Simulation summary

Q: What does r²SCAN give for ZrAuAg₄ in #191 (constrained to the ZrAuZn₄ lattice)?
A: The mean distance to the nearest neighbour is 2.619 Å and the mean distance from the Ag site to its 3 nearest neighbours is 2.479 Å.

Q: What does r²SCAN give for spinel titanium disulfide?
A: The lattice constant a is 9.809 Å, the density is 3.152 g/cm³ and the mean distance to the nearest neighbour is 2.427 Å.
As measured, TiS2 (P-3m1) has a density of 3.22 g/cm³ (approximate).

Q: What does PBEsol give for Na₃VO₈ in #121?
A: The formation energy is -1.3 eV/atom.

Q: What does HSE12s give for ZrPt₂Zn in #123?
A: The density of states within about 0.2 eV of the Fermi level is 0.374 states/eV per atom, the mean Fermi velocity is 6.051 10⁵ m/s, the shear modulus (Hill average) is 64.61 GPa, the Young's modulus (Hill average) is 173.8 GPa, the elastic constant C11 is 236.2 GPa and the elastic constant C12 is 161.2 GPa.

Task: estimate the r²SCAN result for YPdGa₆ in #123.
Answer: shear modulus (Hill average) 12.96 GPa, Young's modulus (Hill average) 37.09 GPa, elastic constant C11 97.97 GPa, elastic constant C12 76.45 GPa, elastic constant C13 87.56 GPa and elastic constant C33 118.9 GPa

Task: estimate the HSE06 result for Ti₄PdAu in #65.
Answer: density of states within about 0.2 eV of the Fermi level 0.408 states/eV per atom

Task: estimate the r2SCAN+SOC result for Tl2AlGaS4 in I-42m.
Answer: calculated band gap 0.0 eV

Task: estimate the HSE06 result for Ba₂GeTe₂F₂ in #115 (remark: without LO-TO splitting).
Answer: highest zone-center phonon frequency 246 cm-1